At the rev-vdW-DF2 level, In2SeS (P-6m2) (+1% biaxial strain in the (0001) plane) shows an energy relative to the unstrained cell of 1.369 meV/atom and a mean in-plane stress, positive in tension of 0.776 GPa.
According to PET-OMat-S (machine-learned potential), WMo2Si6 (C222) (+1% biaxial strain in the (010) plane, other dimensions held) has an energy relative to the unstrained cell of 4.147 meV/atom and a mean in-plane stress, positive in tension of 4.813 GPa.
At the PET-MAD-S 1.6 (machine-learned potential) level, ScNbSi2 (Pmn2_1) (-2.4% biaxial strain in the (010) plane) shows an energy relative to the unstrained cell of 16.56 meV/atom and a mean in-plane stress, positive in tension of -6.913 GPa.
According to DFT (LDA), In3Ga2P3As2 (Imm2) (+1.5% biaxial strain in the (010) plane) has an energy relative to the unstrained cell of 4.730 meV/atom and a mean in-plane stress, positive in tension of 2.115 GPa.
At the GFN1-xTB (tight binding) level, ordered Sn0.25Si0.25Ge0.5 (C2/m) (-1% biaxial strain in the (001) plane) shows an energy relative to the unstrained cell of 1.768 meV/atom and a mean in-plane stress, positive in tension of -1.123 GPa.
According to PET-OMAD-S (machine-learned potential), Pb5Sn2S5Se2 (R3m) (-1.5% biaxial strain in the (10-10) plane) has an energy relative to the unstrained cell of 2.362 meV/atom and a mean in-plane stress, positive in tension of -0.991 GPa.
At the PET-OMAD-S (machine-learned potential) level, anti-CdI2-type Ti2O (P-3m1) (-1.5% biaxial strain in the (0001) plane) shows an energy relative to the unstrained cell of 5.252 meV/atom and a mean in-plane stress, positive in tension of -4.781 GPa.
At the PBE+D3(BJ) level, WSTe (R3m) (+1.5% shear strain between [0001] and [1-100]) shows an energy relative to the unstrained cell of 0.444 meV/atom and a shear stress of 0.478 GPa.
According to PBE+D3(BJ), ordered WS1.5Se0.5 (Pmm2) (+2% uniaxial strain along [001]) has an energy relative to the unstrained cell of 4.869 meV/atom and a uniaxial stress, positive in tension of 4.255 GPa.
According to PET-OMat-S (machine-learned potential), WSiC2 (P3m1) (+2.25% biaxial strain in the (0001) plane) has an energy relative to the unstrained cell of 14.63 meV/atom and a mean in-plane stress, positive in tension of 7.766 GPa.
At the PET-OMat-S+D3(BJ) (machine-learned potential) level, LiCuS (P63/mmc) (+2% biaxial strain in the (0001) plane) (remark: doubtful: it relaxed to a cell whose proportions differ from the given one's by over 8%) shows an energy relative to the unstrained cell of 7.931 meV/atom and a mean in-plane stress, positive in tension of 4.465 GPa.
According to DFT-PBEsol, Zn2In2O5 (P6_3/mmc) (+3% biaxial strain in the (0001) plane) (remark: doubtful) has an energy relative to the unstrained cell of 19.00 meV/atom.
At the Stillinger-Weber (force field) level, HgZnS2 (P3m1) (-1% uniaxial strain along [11-20]) shows an energy relative to the unstrained cell of 0.597 meV/atom and a uniaxial stress, positive in tension of -0.841 GPa.
According to MACE-MPA-0 (machine-learned potential), TlGaPAs (P3m1) (+1% uniaxial strain along [0001]) has an energy relative to the unstrained cell of 0.651 meV/atom and a uniaxial stress, positive in tension of 0.813 GPa.
According to DFT-PBEsol, ordered Sn0.2Si0.8C (P3m1) (+0.8% biaxial strain in the (0001) plane) has an energy relative to the unstrained cell of 2.209 meV/atom and a mean in-plane stress, positive in tension of 3.915 GPa.
At the MACE-MPA-0 (machine-learned potential) level, cadmium sulphide (P6_3mc) (-1.5% uniaxial strain along [0001]) shows an energy relative to the unstrained cell of 1.150 meV/atom and a uniaxial stress, positive in tension of -0.922 GPa.
According to PET-OMAD-S (machine-learned potential), ordered Hf0.25Zr0.25Ti0.5O2 (Cm) (-3% uniaxial strain along [010], other dimensions held) has an energy relative to the unstrained cell of 10.37 meV/atom and a uniaxial stress, positive in tension of -8.468 GPa.
According to DFT (LDA), MoSTe (P-3m1) (+1.6% biaxial strain in the (0001) plane, other dimensions held) has an energy relative to the unstrained cell of 7.422 meV/atom and a mean in-plane stress, positive in tension of 3.478 GPa.
At the DFT (LDA) level, Sb3AsSe3 (R3m) (+1.2% uniaxial strain along [1-100]) shows an energy relative to the unstrained cell of 0.271 meV/atom and a uniaxial stress, positive in tension of 0.303 GPa.
At the MACE-MPA-0 (machine-learned potential) level, CoAgNi (P3m1) (-0.75% uniaxial strain along [0001]) shows an energy relative to the unstrained cell of 0.499 meV/atom and a uniaxial stress, positive in tension of -1.609 GPa.
At the DFT-PBE level, In5AlAs6 (Cm) (+3% uniaxial strain along [100]) shows an energy relative to the unstrained cell of 5.980 meV/atom and a uniaxial stress, positive in tension of 2.227 GPa.
According to EAM (force field), TiW (Pm-3m) (+0.5% biaxial strain in the (001) plane) has an energy relative to the unstrained cell of 0.796 meV/atom and a mean in-plane stress, positive in tension of 1.538 GPa.
At the PET-MAD-S 1.6+D3(BJ) (machine-learned potential) level, MgZn5S6 (Cm) (+3% uniaxial strain along [001], other dimensions held) shows an energy relative to the unstrained cell of 6.109 meV/atom and a uniaxial stress, positive in tension of 3.260 GPa.
According to GFN1-xTB (tight binding), HfTi3O8 (Pmmm) (-0.8% uniaxial strain along [010]) has an energy relative to the unstrained cell of 0.533 meV/atom and a uniaxial stress, positive in tension of -2.168 GPa.
According to PBE+SOC, WO3 (P4/nmm) (-1.5% biaxial strain in the (100) plane) (remark: doubtful: it includes the strain energy of another functional's geometry) has an energy relative to the unstrained cell of 11.93 meV/atom.
According to WC, cubic spinel zinc indate (-2.4% uniaxial strain along [001]) has an energy relative to the unstrained cell of 2.833 meV/atom and a uniaxial stress, positive in tension of -2.810 GPa.
At the rev-vdW-DF2 level, Ge4SSe2Te (Pm) (+1.5% uniaxial strain along [001]) shows an energy relative to the unstrained cell of 0.568 meV/atom and a uniaxial stress, positive in tension of 0.559 GPa.
At the DFT (r2SCAN) level, ordered CsTlBr1.5Cl1.5 (Fmm2) (+0.8% uniaxial strain along [010]) shows an energy relative to the unstrained cell of 0.172 meV/atom and a uniaxial stress, positive in tension of 0.259 GPa.
According to DFT-PBEsol, ordered Mg0.4Zn0.6O (R3m) (-1% biaxial strain in the (10-10) plane) has an energy relative to the unstrained cell of 1.512 meV/atom and a mean in-plane stress, positive in tension of -1.887 GPa.
At the DFT-PBEsol level, In4NP2Sb (P-4m2) (+6.75% shear strain between [001] and [100]) shows an energy relative to the unstrained cell of 11.23 meV/atom and a shear stress of 2.127 GPa.
At the PET-OMat-S (machine-learned potential) level, Sc5YN6 (C2/m) (+1% uniaxial strain along [100]) shows an energy relative to the unstrained cell of 1.154 meV/atom and a uniaxial stress, positive in tension of 3.013 GPa.
At the DFT-PBE level, sodium lanthanum titanate (P4/mmm) (+2% biaxial strain in the (110) plane, other dimensions held) shows an energy relative to the unstrained cell of 11.37 meV/atom and a mean in-plane stress, positive in tension of 7.726 GPa.